{"compound": "Fe₅PtPd₂Ni₂", "space_group": "P4mm", "system": "Pb at the Pd position (site 1 of 2), with 25% lead", "method": "r²SCAN", "lattice parameter a [Å]": 2.673, "unit cell dimension c [Å]": 18.54, "mean distance between the dopant and its 12 nearest neighbours [Å]": 2.815, "volumetric strain based on volume per atom [%]": 3.521}
{"compound": "Sc2Zn", "space_group": "I4/mmm", "system": "(100) surface, 9.8 Å film", "method": "HISS", "work function φ [eV]": 3.39}
{"compound": "Mn₂PtNi₉", "space_group": "Cmmm", "system": "neutral C interstitial, simulation box of 24 atoms", "method": "GGA-PBEsol", "maximum host-atom displacement Δr_max [Å]": 0.079}
{"compound": "Mo₂PtAl₉", "space_group": "R3", "method": "GGA-PBEsol", "electronic density of states near the Fermi level (within about 0.4 eV) [states/eV per atom]": 0.402}
{"compound": "Ni₂Se₃", "space_group": "R-3c", "system": "neutral Ni vacancy, simulation box of 30 atoms", "method": "r²SCAN", "mean outward NN displacement Δr around the defect [Å]": -0.021, "maximum host-atom displacement Δr_max [Å]": 0.175}
{"compound": "Zr₂Pt₂GaBi", "space_group": "I-42d", "method": "PET-OMat-S (machine-learned potential)", "GH [GPa]": 55.79, "aggregate Young's modulus Y (VRH) [GPa]": 145.3, "elastic constant C11 [GPa]": 189.0, "elastic constant C12 [GPa]": 91.14, "elastic constant C13 [GPa]": 89.33, "elastic constant C33 [GPa]": 185.6}
{"compound": "ZrSn₂S₆", "space_group": "P-31m", "method": "LDA (VWN)", "calculated energy gap [eV]": 0.52}
{"compound": "W3Cr2", "space_group": "P4/mmm", "system": "(110) surface, 6.4 Å film", "method": "r²SCAN", "calculated energy gap [eV]": 0.00}